Calculations on TaNb$_5$C$_3$N$_3$ in P31m, #157 (superlattice with 1/1 periodicity) with rSCAN yield an electronic DOS in a window of about ±0.4 eV centered on the Fermi energy of 0.393 states/eV per atom.
Calculations on Mn$_2$RhCo in Fm-3m, #225 with PBE yield an electronic DOS in a window of about ±0.4 eV centered on the Fermi energy of 0.723 states/eV per atom, a spin polarization near E$_F$ of 70.70 % and a maximum atom-resolved spin moment of 3.001 μB.
With WC, we obtain for ZrN (zirconium(III) nitride) in P6$_3$/mmc, #194 an electronic DOS in a window of about ±0.4 eV centered on the Fermi energy of 0.263 states/eV per atom.
Calculations on TaTiNb$_2$Re$_4$ in P2$_1$/m, #11 (superlattice with 2/2 periodicity) with PBEsol yield an electronic DOS in a window of about ±0.4 eV centered on the Fermi energy of 0.565 states/eV per atom.
Calculations on In3NPSb in P3m1 with PBEsol yield an electronic DOS in a window of about ±0.4 eV centered on the Fermi energy of 0.223 states/eV per atom.
With r²SCAN, we obtain for NbW$_2$CrP$_2$ in P4mm, #99 an electronic DOS in a window of about ±0.4 eV centered on the Fermi energy of 0.480 states/eV per atom.
Calculations on PdCoSi2 in Pmmn with optB88-vdW yield an electronic DOS in a window of about ±0.4 eV centered on the Fermi energy of 0.452 states/eV per atom, a spin polarization near E$_F$ of -29.90 % and a maximum atom-resolved spin moment of 0.329 μB.
With PBE, we obtain for Mo$_2$Ni$_2$Cu$_2$AlIr in Pmmm, #47 (superlattice with 1/1 periodicity) an electronic DOS in a window of about ±0.4 eV centered on the Fermi energy of 1.049 states/eV per atom.
Calculations on ZrTiSiGe in Pm, #6 with LDA yield an electronic DOS in a window of about ±0.4 eV centered on the Fermi energy of 0.372 states/eV per atom.
With PBEsol, we obtain for CdB in P6$_3$/mmc, #194 (remark: doubtful) an electronic DOS in a window of about ±0.4 eV centered on the Fermi energy of 0.280 states/eV per atom.
With LDA, we obtain for Cd$_2$MnNiO$_4$ in P3m1, #156 (superlattice with 2/2 periodicity) (remark: not the ground state) an electronic DOS in a window of about ±0.4 eV centered on the Fermi energy of 0.453 states/eV per atom, a spin polarization near E$_F$ of -33.83 % and a maximum atom-resolved spin moment of 3.551 μB.
Calculations on CaAlIn in Imma (1 + 1 superlattice) with PBEsol yield an electronic DOS in a window of about ±0.4 eV centered on the Fermi energy of 0.485 states/eV per atom.
Calculations on Sn$_2$Ge$_2$S$_3$Se$_4$Te in P3m1, #156 (superlattice with 4/4 periodicity) with r2SCAN+D3(BJ) yield an electronic DOS in a window of about ±0.4 eV centered on the Fermi energy of 0.193 states/eV per atom.
Calculations on CoNiSi$_2$Ge$_2$ in R-3m, #166 (superlattice with 2/2 periodicity) with LDA yield an electronic DOS in a window of about ±0.4 eV centered on the Fermi energy of 0.254 states/eV per atom.
With r²SCAN, we obtain for CoPd2Ni2 in R3m an electronic DOS in a window of about ±0.4 eV centered on the Fermi energy of 1.075 states/eV per atom, a spin polarization near E$_F$ of -71.34 % and a maximum atom-resolved spin moment of 2.017 μB.
With SCAN, we obtain for A15 Mo$_3$Ge in Pm-3n, #223 an electronic DOS in a window of about ±0.4 eV centered on the Fermi energy of 0.454 states/eV per atom.
With optB88-vdW, we obtain for CoPtGeSi in P4mm, #99 (remark: doubtful) an electronic DOS in a window of about ±0.4 eV centered on the Fermi energy of 0.525 states/eV per atom.
Calculations on HfSnH$_4$ in R-3m, #166 with r²SCAN yield an electronic DOS in a window of about ±0.4 eV centered on the Fermi energy of 0.226 states/eV per atom.
Calculations on RhPt in P4/nmm, #129 (superlattice with 2/2 periodicity) with PW91 yield an electronic DOS in a window of about ±0.4 eV centered on the Fermi energy of 1.545 states/eV per atom.
Calculations on LiAg in P-3m1, #164 (superlattice with 3/3 periodicity) with PBEsol yield an electronic DOS in a window of about ±0.4 eV centered on the Fermi energy of 0.336 states/eV per atom, an unscreened plasma energy averaged over polarisation directions of 7.170 eV, an ω$_p$ (basal plane) of 7.801 eV, an intraband plasma frequency ω$_p$ (E ∥ c) of 5.703 eV, a directionally averaged resistivity–mean free path product of 9.747 10⁻¹⁶ Ω m² and a basal-plane ρλ of 8.287 10⁻¹⁶ Ω m².
With LDA, we obtain for AgCuSn in I4/mmm, #139 an electronic DOS in a window of about ±0.4 eV centered on the Fermi energy of 0.336 states/eV per atom.
Calculations on BaSrPt$_2$As$_2$ in P-3m1, #164 (superlattice with 1/1 periodicity) with PBE yield an electronic DOS in a window of about ±0.4 eV centered on the Fermi energy of 0.548 states/eV per atom.
With PBEsol, we obtain for LiMg in P-6m2 (1 + 1 superlattice) an electronic DOS in a window of about ±0.4 eV centered on the Fermi energy of 0.454 states/eV per atom.
With PBEsol, we obtain for TaVNb2As2P2 in Pmn21 (2 + 2 superlattice) an electronic DOS in a window of about ±0.4 eV centered on the Fermi energy of 0.308 states/eV per atom.
Calculations on CdNiS$_2$ in P3m1, #156 with PBE yield an electronic DOS in a window of about ±0.4 eV centered on the Fermi energy of 0.672 states/eV per atom, a spin polarization near E$_F$ of -33.60 % and a maximum atom-resolved spin moment of 0.896 μB.
Calculations on ordered NiP$_{0.5}$As$_{0.5}$ in P-6m2, #187 with PBE yield an electronic DOS in a window of about ±0.4 eV centered on the Fermi energy of 0.518 states/eV per atom.
Calculations on AlVSe$_2$S$_2$ in P2/m, #10 (superlattice with 2/2 periodicity) with PBE+D3(BJ) yield an electronic DOS in a window of about ±0.4 eV centered on the Fermi energy of 0.462 states/eV per atom, a spin polarization near E$_F$ of 25.52 % and a maximum atom-resolved spin moment of 0.417 μB.
With PBEsol, we obtain for TaV in Cmmm, #65 (superlattice with 1/1 periodicity) an electronic DOS in a window of about ±0.4 eV centered on the Fermi energy of 1.541 states/eV per atom, an unscreened plasma energy averaged over polarisation directions of 7.555 eV and a directionally averaged resistivity–mean free path product of 4.131 10⁻¹⁶ Ω m².
Calculations on ordered Sn$_{0.5}$Si$_{0.25}$Ge$_{0.25}$ in P2/c, #13 (superlattice with 2/2 periodicity) with r²SCAN yield an electronic DOS in a window of about ±0.4 eV centered on the Fermi energy of 0.165 states/eV per atom.
With PBE, we obtain for ZrTiSi2 in Pmn21 an electronic DOS in a window of about ±0.4 eV centered on the Fermi energy of 0.367 states/eV per atom.
With PBE, we obtain for RuPtNi$_2$Si$_4$ in Pm, #6 (superlattice with 2/2 periodicity) (remark: doubtful: the average over energy may be far from the value at the Fermi level itself, and can even change the other way) an electronic DOS in a window of about ±0.4 eV centered on the Fermi energy of 0.328 states/eV per atom.
With PBEsol, we obtain for ordered PdSi$_{0.25}$Ge$_{0.75}$ in Pm, #6 an electronic DOS in a window of about ±0.4 eV centered on the Fermi energy of 0.271 states/eV per atom.